Calculations on the (110) surface of Sr2GeN2 in Cmce (9.7 Å film) with HSE06 yield a calculated band gap of 1.1 eV.
Calculations on the (001) face of intermetallic Ti₆Ru₅Ir in Immm, No. 71 (slab thickness = 6.5 Å) with MACE-MPA-0 (machine-learned potential) yield a surface energy of 2.3 J/m2.
With TM, we obtain for intermetallic Fe₂PtNi in I-4m2, No. 119 (remark: doubtful: it includes the strain energy of another functional's geometry) a formation energy of -0.1 eV/atom.
Calculations on a neutral antimony vacancy (V_Sb) in Mg₂ScSbO₆ in R3, No. 146 (calculated in a cell of 40 atoms) with HSE06 yield a calculated widest gap near the Fermi level of 2.479 eV, a calculated gap between filled and empty levels of 1.143 eV, a net spin moment of the cell of 5 μB and a largest spin moment on one atom of 0.695 μB.